Computed values

compound, space group, system, method, remark, result
yttrium tin telluride Y₂SnTe₄, Cm, at 2 GPa, PBEsol, doubtful: the gap is so narrow that the bands may be inverted, hole effective mass (harmonic mean over directions) 0.481 m_e
Ga2Al2N3As, Cm, -, PBEsol, -, DOS within ~0.2 eV of EF 0.086 states/eV per atom
intermetallic Mn₂Fe₂Co₃, Cm, -, MEAM (force field), -, mean atomic volume 11.6 Å3/atom
scandium copper oxide ScCu₂O₄, I4₁/a, -, PBEsol+SOC, -, DOS within ~0.4 eV of EF 0.417 states/eV per atom; highest spin magnetic moment among all atomic sites 0.208 μB; magnitude of the largest atomic orbital magnetic moment 0.008 μB
CHf₂N₃Zr₂, P3m1, "+3% biaxial strain in the (0001) plane, other dimensions held", r2SCAN, -, average nearest-neighbor distance 2.313 Å; shortest Zr–neighbor distance in the first coordination shell 2.314 Å; maximum first-shell Zr–neighbour separation r_max 2.395 Å
GeHf₃N₂, P6₃/mmc, -, SOGGA11, -, mean atomic volume 14.1 Å3/atom
barium silver aluminum selenide BaAg₂AlSe₄, I222, -, r2SCAN, -, mean atomic volume 25.9 Å3/atom
TaPd5Si, P4/mmm, -, PET-OMat-S (machine-learned potential), without LO-TO splitting, top zone-centre optical mode 328 cm-1
CaCoMoO₆Sr, I4̄, -, PBEsol, -, net magnetic moment μ 0.30 Bohr magnetons per atom
CoGePtSi, Pm, -, SevenNet-0 (machine-learned potential), without LO-TO splitting, top zone-centre optical mode 369 cm-1
thallium mercury bromide TlHgBr₃, Pm3̄m, -, LAK, -, mean atomic volume 35.6 Å3/atom
intermetallic RuNiPd₄, Amm2, -, vdW-DF2, -, net magnetic moment μ 0.60 Bohr magnetons per atom
vanadium copper silicide V₅CuSi₂, P4̄m2, -, r2SCAN, -, formation enthalpy -0.36 eV/atom
intermetallic Al₃PtAu₂, P4/mmm, -, MACE-MPA-0 (machine-learned potential), doubtful: it relaxed to a cell whose proportions differ from the given one's by over 8%, stiffness matrix element C11 103.9 GPa; stiffness matrix element C12 138.1 GPa; stiffness matrix element C13 123.7 GPa; stiffness matrix element C33 154.9 GPa; stiffness matrix element C44 23.40 GPa
potassium telluride K₂Te₅, C2/m, -, PBEsol, without LO-TO splitting, top zone-centre optical mode 143 cm-1
Al₂Ga₂Li₄S₅Se₃, P1, -, PET-MAD-S 1.6+D3(BJ) (machine-learned potential), -, formation enthalpy -1.31 eV/atom
intermetallic Ru₂RhNi₂Ga₅, R3̄m, -0.5% uniaxial strain along [0001], PBEsol, -, R(589 nm) 47.51 %; optical constant n at 589 nm 2.823; absorption index k at 589 nm 2.627; optical constant n at 193 nm 2.452; absorption index k at 193 nm 2.390
Cd₂HgMg₂S₄Se, C2, C2 order with 50% unlike pairs, PET-OMAD-S (machine-learned potential), -, mean atomic volume 19.6 Å3/atom
Hg2Cd6S7Se, P3m1, -, MN15-L, -, calculated Eg (direct) 0.873 eV
NbSe₃Te₃Ti₂, P3m1, on the lattice of Hf2NbSe3Te3, HSE06, -, DOS within ~0.2 eV of EF 0.400 states/eV per atom
α-KrF2, I4/mmm, at 4 GPa, rVV10, doubtful, hole effective mass (harmonic mean over directions) 2.021 m_e
sodium iron aluminum hydride NaFeAlH₆, P312, +0.75% biaxial strain in the (0001) plane, PET-MAD-S 1.6 (machine-learned potential), -, mean atomic volume 9.0 Å3/atom
Li2MgCdN2, R3m, -, HSEsol, -, calculated energy gap 1.45 eV
V2Ti2O7, C2/m, -, PET-OMat-S (machine-learned potential), -, mean atomic volume 12.7 Å3/atom